HfPdGe (space group F-43m) by SevenNet-0+D3(BJ) (machine-learned potential) => formation energy from the elements -0.72 eV per atom
Cs2AuCl (space group R3m) by SCAN+rVV10 => formation energy from the elements -1.28 eV per atom
Ti6Al2C (space group Fm-3m) by PBEsol => formation energy from the elements -0.44 eV per atom
YAgSe2 (space group C2, No. 5) by PBEsol => formation energy from the elements -1.20 eV per atom
Al2BiSbO8 (space group Cmmm) by LDA => formation energy from the elements -2.26 eV per atom
LuNi2P2 (space group P-3m1, No. 164) by r²SCAN+rVV10 => formation energy from the elements -1.01 eV per atom
B2 AuMg (space group Pm-3m, No. 221) by PBEsol => formation energy from the elements -0.60 eV per atom
CdZn4S2Te3 (space group Cm, No. 8) by r2SCAN => formation energy from the elements -0.69 eV per atom
YNbO4 (space group P2/c, No. 13) by optB86b-vdW => formation energy from the elements -3.35 eV per atom
LuInV2O8 (space group I-4m2, No. 119) by PBEsol => formation energy from the elements -2.53 eV per atom
CSi3Ge4 (space group R3m) by r2SCAN => formation energy from the elements 0.32 eV per atom
Sr2Ni4Si3Ge (space group Amm2, No. 38) by PBEsol => formation energy from the elements -0.60 eV per atom
PbMnF6 (space group R-3) by BEEF-vdW (remark: doubtful: it includes the strain energy of another functional's geometry) => formation energy from the elements -2.51 eV per atom
AlPS4 (space group I-4) by PBEsol => formation energy from the elements -0.59 eV per atom
Ca2AgSn (space group Fm-3m, No. 225) by r²SCAN-L => formation energy from the elements -0.54 eV per atom
SrCa2LaNi (space group P4/mmm, No. 123) by r2SCAN => formation energy from the elements -0.07 eV per atom